First-principles data

Formula & Symmetry & System & Functional & Result & experiment \\
\hline
Ti3BeP2 & Pnma & - & r2SCAN meta-GGA & density ρ 4.50 g cm⁻³; formation energy with respect to competing phases -3 meV/atom; cohesive energy per atom 5.19 eV atom⁻¹; electronic density of states at the Fermi level N(EF) 0.35 per eV per atom & - \\
ThCu4Ag & F-43m, #216 & - & r2SCAN meta-GGA & density ρ 10.47 g cm⁻³; formation energy with respect to competing phases -20 meV/atom; cohesive energy per atom 4.23 eV atom⁻¹; electronic density of states at the Fermi level N(EF) 0.51 per eV per atom & - \\
Y4Mg3Pt2 & P2/m, #10 & - & r2SCAN meta-GGA & density ρ 5.97 g cm⁻³; formation energy with respect to competing phases 47 meV/atom; cohesive energy per atom 4.34 eV atom⁻¹; electronic density of states at the Fermi level N(EF) 0.69 per eV per atom & - \\
ScRhO3 & P2_1/c, #14 & - & r2SCAN meta-GGA & density ρ 6.22 g cm⁻³; formation energy with respect to competing phases 2 meV/atom; cohesive energy per atom 5.97 eV atom⁻¹ & - \\
Zn3BeSe4 & P-43m, #215 & - & DFT-LDA & density ρ 5.35 g cm⁻³; formation energy with respect to competing phases 15 meV/atom & - \\
SmBr3 & Cmcm, #63 & non-spin-polarized & r2SCAN+rVV10 & density ρ 5.56 g cm⁻³ & SmBr3 (rhombic, Cmcm): density = 5.4 g/cm³ \\
Ac3AlS6 & Cmc2_1, #36 & - & r2SCAN+rVV10 & density ρ 5.30 g cm⁻³; formation energy with respect to competing phases 23 meV/atom; cohesive energy per atom 5.62 eV atom⁻¹ & - \\
Mg2Ag5Sn & Pbam & - & MS2 & density ρ 8.12 g cm⁻³; electronic density of states at the Fermi level N(EF) 0.28 per eV per atom & - \\
Zr4N & Pm-3m & no spin & r2SCAN meta-GGA & density ρ 6.63 g cm⁻³; cohesive energy per atom 6.30 eV atom⁻¹; electronic density of states at the Fermi level N(EF) 0.816 per eV per atom & - \\
Hf5Hg3 & P4/mmm & - & r2SCAN meta-GGA & density ρ 14.57 g cm⁻³; formation energy with respect to competing phases 10 meV/atom; cohesive energy per atom 4.30 eV atom⁻¹; electronic density of states at the Fermi level N(EF) 0.79 per eV per atom & - \\
CuNb4Se8 & P6_3/mmc, #194 & - & r2SCAN+rVV10 & density ρ 6.68 g cm⁻³; formation energy with respect to competing phases -4 meV/atom; cohesive energy per atom 5.01 eV atom⁻¹; electronic density of states at the Fermi level N(EF) 0.45 per eV per atom & - \\
SrCo2V2O8 & I4_1/acd, #142 & - & r2SCAN+U & density ρ 4.56 g cm⁻³; formation energy with respect to competing phases -9 meV/atom & - \\
Ni2AsTe2 & P6_3/mmc, #194 & - & rev-vdW-DF2 & density ρ 7.62 g cm⁻³; formation energy with respect to competing phases 8 meV/atom; electronic density of states at the Fermi level N(EF) 0.68 per eV per atom & - \\
CdZnS2 & P-4m2, #115 & - & r2SCAN meta-GGA & density ρ 4.51 g cm⁻³; formation energy with respect to competing phases 19 meV/atom; cohesive energy per atom 2.98 eV atom⁻¹ & - \\
Sc8OsAu2 & C2/m, #12 & - & r2SCAN meta-GGA & density ρ 6.74 g cm⁻³; formation energy with respect to competing phases -14 meV/atom; cohesive energy per atom 4.81 eV atom⁻¹; electronic density of states at the Fermi level N(EF) 0.17 per eV per atom & - \\
AlSb24As7S48 & Cm & - & r2SCAN+D4 & density ρ 4.23 g cm⁻³; formation energy with respect to competing phases 21 meV/atom & - \\
Pd16C & Im-3m, #229 & - & r2SCAN meta-GGA & density ρ 11.52 g cm⁻³; cohesive energy per atom 4.27 eV atom⁻¹; electronic density of states at the Fermi level N(EF) 1.256 per eV per atom & - \\
Mn16O31S & Fmm2 & - & r2SCAN+U & density ρ 5.14 g cm⁻³; formation energy with respect to competing phases 155 meV/atom; electronic density of states at the Fermi level N(EF) 0.04 per eV per atom & - \\
WMn2Ni9 & P4/mmm & - & r2SCAN meta-GGA & density ρ 10.00 g cm⁻³; formation energy with respect to competing phases 18 meV/atom; cohesive energy per atom 4.83 eV atom⁻¹; electronic density of states at the Fermi level N(EF) 0.55 per eV per atom & - \\
BiScO4 & Cmmm, #65 & - & r2SCAN+rVV10 & density ρ 6.89 g cm⁻³; formation energy with respect to competing phases 20 meV/atom; cohesive energy per atom 5.23 eV atom⁻¹ & - \\
NdHfSbO6 & P312, #149 & - & r2SCAN meta-GGA & density ρ 7.10 g cm⁻³; formation energy with respect to competing phases 54 meV/atom & - \\
GdMnAl4 & Pmma, #51 & - & r2SCAN meta-GGA & density ρ 4.97 g cm⁻³; formation energy with respect to competing phases 58 meV/atom; cohesive energy per atom 3.97 eV atom⁻¹; electronic density of states at the Fermi level N(EF) 0.34 per eV per atom & - \\
HfP & Fm-3m, #225 & - & r2SCAN meta-GGA & density ρ 9.76 g cm⁻³; cohesive energy per atom 6.23 eV atom⁻¹; electronic density of states at the Fermi level N(EF) 0.402 per eV per atom & HfP (hexagonal, P63/mmc): density = 9.78 g/cm³ (theoretical density) \\
Ni2As & Cmc2_1, #36 & - & r2SCAN meta-GGA & density ρ 8.72 g cm⁻³; formation energy with respect to competing phases 10 meV/atom; cohesive energy per atom 4.30 eV atom⁻¹; electronic density of states at the Fermi level N(EF) 0.34 per eV per atom & - \\